When Y₄IrTe₃ (space group Cmmm) (chemically ordered, Imma) is calculated with PET-OMAD-S (machine-learned potential), the bulk elastic modulus is 66 GPa.
We ran MACE-MPA-0+D3(BJ) (machine-learned potential) on NaMgSbCl6 (space group P312) and found that its bulk elastic modulus is 24 GPa.
When CaNiN (space group P42/mmc) is calculated with HSE, the bulk elastic modulus is 116 GPa.
We ran HSE on Rb₂MgH₄ (space group I4/mmm) (at the lattice parameters of Cs₂MgH₄) and found that its bulk elastic modulus is 6 GPa.
When Ti2V3Cu (space group R-3m) is calculated with GGA-PBEsol, the bulk elastic modulus is 165 GPa.
When TaRh₃B (space group Pm3̄m) is calculated with PET-MAD-S 1.6 (machine-learned potential), the bulk elastic modulus is 216 GPa.
We ran HSE on Ta₃MoN₂ (space group P3m1) and found that its bulk elastic modulus is 294 GPa.
When BI₃ (space group P6₃/m) (pressurized to 8 GPa) is calculated with r²SCAN+D3(BJ), the bulk elastic modulus is 47 GPa.
When TiVInC (space group P6₃mc) is calculated with SevenNet-0 (machine-learned potential), the bulk elastic modulus is 138 GPa.
When Cu₂HgSiS₃Se (space group Cm) is calculated with GGA-PBEsol, the bulk elastic modulus is 80 GPa.
We ran MACE-MPA-0 (machine-learned potential) on Rb₂PdNiH₆ (space group P3̄m1) (at the lattice parameters of K₂PdNiH₆) and found that its bulk elastic modulus is 43 GPa.
We ran r²SCAN on AgCu2AlTe4 (space group I-42m) and found that its bulk elastic modulus is 54 GPa.
When BePbPSb (space group Cc) (on the lattice of BeSnPSb) is calculated with PET-MAD-S 1.6 (machine-learned potential), the bulk elastic modulus is 68 GPa.
When BaPbCl₄ (space group P4/mmm) is calculated with HSE, the bulk elastic modulus is 35 GPa.
When gamma-MoC is calculated with GGA-PBEsol, the bulk elastic modulus is 373 GPa.
When CuAlSiTe₄ (space group I4̄) is calculated with r²SCAN, the bulk elastic modulus is 36 GPa.